DFT results

1. *WOF4 → *WF4 + *O over W(110): optB88-vdW//rev-vdW-DF2 (remark: the same calculation in rev-vdW-DF2 missed its lab check) activation barrier relative to the adsorbed reactant 0.15 eV, TS energy vs. gas-phase reactant -2.75 eV
2. bare Mo(110) surface, reaction [C4H9S]* + Ru(tmm)(CO)3 → [C4H9S]Ru(tmm)(CO)2* + CO (Ru(tmm)(CO)3 = tricarbonyl(trimethylenemethane)ruthenium) at a full inhibitor layer of butanethiol (bound by BuSH → C4H9S* + ½ H2; 5.9 per nm²), 1.54 nm² supercell, gas pressure 10 Pa: transition-state theory on r2SCAN+rVV10 (remark: not checked against measurements; from a constrained structure, not a true saddle; other bonds change too; with estimated vibrations) log10 A (s⁻¹), reaction from the adsorbed state, 250 °C 10.8, lg(k/s⁻¹) for the reaction starting from the adsorbed state, 250 °C -21.1
3. clean Si(001)-2x1 surface whose first and second atomic layers are Ge, reaction SiH2Cl2(g) → SiHCl2* + H* (dissociative adsorption) at the two atoms of one dimer (bare Ge and bare Ge), 2.36 nm² surface cell: r2SCAN+rVV10 (remark: this method missed its lab check on barriers) barrier height referenced to the adsorbed state 0.61 eV, apparent barrier referenced to separated reactants 0.14 eV, E_a,rev 1.82 eV, E_a,overall (largest energy increase from any state to a later one) 0.61 eV
4. gas-phase dissociative electron attachment e⁻ + TeMe(NCO) → Te(NCO)⁻ + CH3: CCSD(T)//ωB97X-D3(BJ) (remark: not checked against measurements) thermochemical threshold E_th(0 K) -0.27 eV